Simulation summary

crystal	symmetry	functional	G [GPa]	modulus of elasticity in tension [GPa]	experimental value
BeS	#186	r²SCAN	70	169	-
FeOF	Pmn21	r²SCAN	61	162	-
MgSnAs2	P-4m2	r²SCAN+rVV10	25	64	-
YZr2Co2NiSb3	P3m1	r²SCAN	77	191	-
ordered Cs2SnBr1.5Cl4.5	#38	r²SCAN	6	16	-
Sc2RhIr	#225	r²SCAN	69	182	-
Ba5AgV3O12	#176	r²SCAN+U	27	69	-
Tb4Hf3O12	#2	r²SCAN	81	210	-
CaRuAl4As2	#166	r²SCAN	46	117	-
AgGaGe2P4	#121	r²SCAN	47	118	-
Tl2MgNiAl10F36	#2	r²SCAN	55	124	-
bixbyite In2O3	-	r²SCAN+rVV10	64	172	In2O3 (phase not stated): Young's modulus 160.03 GPa (film, 298 K, crystallised by plasma bombardment at -800 V bias, on glass, 30 nm indentation depth, nanoindentation)